Computed values

According to rev-vdW-DF2 with HSE06 band edges, a copper interstitial (Cu(i)) in sphalerite zinc telluride (Δμ_i = 0 for all elements, relative to the elemental phases) (remark: a lower state may be missing; not checked against measurements) has a defect formation energy E^f for a mid-gap Fermi level of 1.55 eV and a ground-state defect charge for E_F − E_V = E_g/2 of 1 e. At the r²SCAN+rVV10 with HSE06 band edges level, a tantalum interstitial (Ta(i)) in rhombohedral antimony tritelluride (R-3m, no. 166) (Δμ_i = 0 for all elements, relative to the elemental phases) (remark: an unsure finite-size correction; a lower state may be missing; not checked against measurements) shows a defect formation energy E^f for a mid-gap Fermi level of 1.87 eV and a ground-state defect charge for E_F − E_V = E_g/2 of 2 e. According to rev-vdW-DF2 with HSE06 band edges, magnesium on the scandium site (Mg(Sc)) in ScAl7N8 (scandium aluminum nitride) (Cm, no. 8) (atomically ordered alloy, each species in equilibrium with its pure elemental phase) (remark: not checked against measurements) has a defect formation energy E^f for a mid-gap Fermi level of 1.77 eV and a ground-state defect charge for E_F − E_V = E_g/2 of -1 e. According to r²SCAN with HSE06 band edges, beryllium on the copper site (Be(Cu)) in cuprite dicopper oxide (Δμ_i = 0 for all elements, relative to the elemental phases) (remark: not checked against measurements) has a defect formation energy E^f for a mid-gap Fermi level of -1.55 eV and a ground-state defect charge for E_F − E_V = E_g/2 of 1 e. At the r²SCAN with HSE06 band edges level, platinum on the zinc site (Pt(Zn)) in wurtzite zinc(II) oxide (Δμ_i = 0 for all elements, relative to the elemental phases) (remark: not checked against measurements) shows a defect formation energy E^f for a mid-gap Fermi level of 4.75 eV and a ground-state defect charge for E_F − E_V = E_g/2 of 1 e. At the HSE06 level, Cr on Zn's site in ZnInGaO4 (R3m) (with the pure elements as reservoirs) (remark: a hybrid suits this metal reservoir poorly; not checked against measurements) shows a defect formation energy E^f for a mid-gap Fermi level of -2.31 eV, a ground-state defect charge for E_F − E_V = E_g/2 of 2 e, a formation energy (charge +3, Fermi level at VBM) of -5.63 eV, a formation energy (charge +2, Fermi level at VBM) of -5.35 eV and a formation energy (charge +1, Fermi level at VBM) of -3.43 eV. At the rev-vdW-DF2 with HSE06 band edges level, a carbon interstitial (C(i)) in HZO (P21, no. 4) (atomically ordered alloy, each species in equilibrium with its pure elemental phase) (remark: a lower state may be missing; not checked against measurements) shows a defect formation energy E^f for a mid-gap Fermi level of 5.21 eV and a ground-state defect charge for E_F − E_V = E_g/2 of 2 e. At the rev-vdW-DF2 with HSE06 band edges level, manganese on the silicon site (Mn(Si)) in 3C-silicon carbide (F-43m, no. 216) (Δμ_i = 0 for all elements, relative to the elemental phases) (remark: not checked against measurements) shows a defect formation energy E^f for a mid-gap Fermi level of 2.41 eV and a ground-state defect charge for E_F − E_V = E_g/2 of 1 e. According to HSE06, a potassium interstitial (K(i)) in ferroelectric orthorhombic zirconium oxide (Δμ_i = 0 for all elements, relative to the elemental phases) (remark: a lower state may be missing; not checked against measurements) has a defect formation energy E^f for a mid-gap Fermi level of 5.44 eV, a ground-state defect charge for E_F − E_V = E_g/2 of 1 e, a formation energy (charge +1, Fermi level at VBM) of 2.67 eV and a formation energy (charge 0, Fermi level at VBM) of 7.17 eV. According to r²SCAN+rVV10 with HSE06 band edges, tungsten on the molybdenum site (W(Mo)) in 3R-molybdenum(IV) sulfide (R3m, no. 160) (Δμ_i = 0 for all elements, relative to the elemental phases) (remark: not checked against measurements) has a defect formation energy E^f for a mid-gap Fermi level of 0.21 eV and a ground-state defect charge for E_F − E_V = E_g/2 of 0.00 e. According to r²SCAN with HSE06 band edges, zirconium on the germanium site (Zr(Ge)) in α-quartz germanium oxide (P3121, no. 152) (Δμ_i = 0 for all elements, relative to the elemental phases) (remark: not checked against measurements) has a defect formation energy E^f for a mid-gap Fermi level of -4.67 eV and a ground-state defect charge for E_F − E_V = E_g/2 of 0.00 e. At the rev-vdW-DF2 with HSE06 band edges level, a silicon interstitial (Si(i)) in ZB indium(III) arsenide (Δμ_i = 0 for all elements, relative to the elemental phases) (remark: a lower state may be missing; not checked against measurements) shows a defect formation energy E^f for a mid-gap Fermi level of 1.89 eV and a ground-state defect charge for E_F − E_V = E_g/2 of 2 e. According to rev-vdW-DF2 with HSE06 band edges, a phosphorus interstitial (P(i)) in rutile stannic oxide (P42/mnm, no. 136) (Δμ_i = 0 for all elements, relative to the elemental phases) (remark: a lower state may be missing; an unsure finite-size correction; not checked against measurements) has a defect formation energy E^f for a mid-gap Fermi level of -2.04 eV and a ground-state defect charge for E_F − E_V = E_g/2 of 5 e. According to HSE06, interstitial Ru in diamond-cubic Ge (Fd-3m) (with the pure elements as reservoirs) (remark: an unsure finite-size correction; a lower state may be missing; a hybrid suits this metal reservoir poorly; not checked against measurements) has a defect formation energy E^f for a mid-gap Fermi level of 3.07 eV, a ground-state defect charge for E_F − E_V = E_g/2 of -1 e, a formation energy (charge +1, Fermi level at VBM) of 2.75 eV, a formation energy (charge 0, Fermi level at VBM) of 3.07 eV and a formation energy (charge -1, Fermi level at VBM) of 3.45 eV. At the rev-vdW-DF2 with HSE06 band edges level, a tungsten interstitial (W(i)) in hexagonal boron nitride (Δμ_i = 0 for all elements, relative to the elemental phases) (remark: a lower state may be missing; not checked against measurements) shows a defect formation energy E^f for a mid-gap Fermi level of 6.18 eV and a ground-state defect charge for E_F − E_V = E_g/2 of 0.00 e. At the rev-vdW-DF2 with HSE06 band edges level, germanium on the arsenic site (Ge(As)) in monoclinic arsenic(III) telluride (4i site, CN = 6 (Te), d_avg = 2.87 Å, each μ equal to that of the pure element) (remark: not checked against measurements) shows a defect formation energy E^f for a mid-gap Fermi level of 0.02 eV and a ground-state defect charge for E_F − E_V = E_g/2 of -1 e.